Calculated properties

## clean (110) surface of tungsten, MoF6 adsorbed on a full inhibitor layer of butylphosphonic acid (bound by BuPO3H2 → PC4H10O3* + ½ H2; 5.4 per nm²), less one molecule per cell,, 1.48 nm² cell
rev-vdW-DF2//r²SCAN+rVV10 results
remark: not checked against measurements; the reference layer relaxed to a lower form
non-dissociative adsorption energy (negative if bound): -2.75 eV

## bare TiN(100), Mo(CO)6 adsorbed on a full inhibitor layer of 1-octanethiol (bound by OctSH → C8H17S* + ½ H2; 5.6 per nm²), 1.78 nm² cell
rev-vdW-DF2//r²SCAN+rVV10 results
remark: not checked against measurements
non-dissociative adsorption energy (negative if bound): -0.25 eV

## amorphous SiO2 with 4.1 OH per nm², trimethylgallium adsorbed on a full inhibitor layer of (dimethylamino)trimethylsilane (bound by SiMe3(NMe2) + H* → SiC3H9* + C2H7N; 2.8 per nm²), 1.45 nm² cell
HSE06-D3(BJ)//r²SCAN+rVV10 results
remark: not checked against measurements; one patch of a glass that a learned potential made; the slab has a lower form
non-dissociative adsorption energy (negative if bound): -0.53 eV

## bare Mo(110), Mo(CO)6 adsorbed on a full inhibitor layer of butyltrihydroxysilane (bound by Si(nBu)(OH)3 → SiC4H11O3* + ½ H2; 5.2 per nm²), less one molecule per cell,, 1.54 nm² cell
optB88-vdW//r²SCAN+rVV10 results
remark: not checked against measurements; the reference layer relaxed to a lower form
non-dissociative adsorption energy (negative if bound): -0.65 eV

## a-Al2O3 slab with 7.2 surface OH per nm², MoCl5 adsorbed on a full inhibitor layer of 1,2-ethanedithiol (bound by ethanedithiol + OH* → C2H5S2* + H2O; 2.7 per nm²), 1.11 nm² cell
rev-vdW-DF2//r²SCAN+rVV10 results
remark: not checked against measurements; one patch of a glass that a learned potential made; the reference layer relaxed to a lower form; the slab has a lower form
non-dissociative adsorption energy (negative if bound): -1.24 eV

## a-HfO2 slab with 6.7 surface OH per nm², (cyclopentadienyl)indium adsorbed on a full inhibitor layer of (dimethylamino)trimethylsilane (bound by SiMe3(NMe2) + H* → SiC3H9* + C2H7N; 2.5 per nm²), less one molecule per cell,, 1.19 nm² cell
ωB97M-V//r²SCAN+rVV10 results
remark: not checked against measurements; one patch of a glass that a learned potential made
non-dissociative adsorption energy (negative if bound): -0.85 eV

## 1 ML H(fcc)/Ru(0001), bis(cyclopentadienyl)ruthenium adsorbed, 1.01 nm² cell
RPBE//r²SCAN+rVV10 results
remark: not checked against measurements
non-dissociative adsorption energy (negative if bound): 0.25 eV

## amorphous MoO3 with 4.1 OH per nm² (a model of molybdenum's native oxide), carrying the product of O-H* + MoO2Br2 → O-MoO2Br* + HBr, H2 adsorbed, 1.46 nm² cell
optB88-vdW//r²SCAN+rVV10 results
remark: not checked against measurements; one patch of a glass that a learned potential made; the precursor's own reaction is doubtful
non-dissociative adsorption energy (negative if bound): -0.10 eV

## clean (111) surface of copper, bis(cyclopentadienyl)nickel adsorbed, 0.88 nm² cell
RPBE//r²SCAN+rVV10 results
remark: not checked against measurements
non-dissociative adsorption energy (negative if bound): 0.34 eV

## a-Ta2O5 (4.7 OH/nm²) bearing O-MoOCl3* from O-H* + MoOCl4 → O-MoOCl3* + HCl, H2 adsorbed, 1.27 nm² cell
ωB97M-V//r²SCAN+rVV10 results
remark: not checked against measurements; one patch of a glass that a learned potential made; the precursor's own reaction is doubtful; the slab has a lower form
non-dissociative adsorption energy (negative if bound): -0.09 eV

## hydroxyl-covered hexagonal La2O3(0001) (OH coverage 10.0 nm⁻²), RuO4 adsorbed, 1.20 nm² cell
optB88-vdW//r²SCAN+rVV10 results
remark: not checked against measurements; an electron probably moves on adsorption; its electronic state is in doubt; the slab has a lower form; the surface has many forms, and lower ones may exist
non-dissociative adsorption energy (negative if bound): -0.97 eV

## wurtzite CoO(0001) with 5.7 bridging OH per nm² (a model of cobalt's native oxide), carrying the product of Mo(CO)6 → Mo(CO)5* + CO, H2 adsorbed, 1.40 nm² cell
rev-vdW-DF2//r²SCAN+rVV10 results
remark: not checked against measurements; this method nearly closes the oxide's gap
non-dissociative adsorption energy (negative if bound): -0.08 eV